Computed values

Compound & Symmetry & Functional & G [GPa] & Elastic modulus (E) [GPa] \\
\hline
tetragonal ScNb$_2$O$_6$ & P4$_2$/mnm & r²SCAN & 91 & 238 \\